At the HSE06 level, the N-N pair (NO–NO) in tetragonal rutile tin(IV) oxide (charge 0, spin 1, about C2h symmetry, nucleus: Sn with 5 O at 2.03 to 2.08 Å and 1 N at 2.10 Å, 2.1 Å from the atom with the most spin, mean of 2 alike) shows a site spin magnetisation (Voronoi-cell integration) of -0.005 electrons, a s contribution to the site's PAW-sphere spin magnetisation of -0.007 electrons, a Np↑ − Np↓ in the atom's PAW sphere of -0.008 electrons, a d contribution to the site's PAW-sphere spin magnetisation of 0.001 electrons and a f-orbital spin population in the atom's PAW sphere of 0.003 electrons.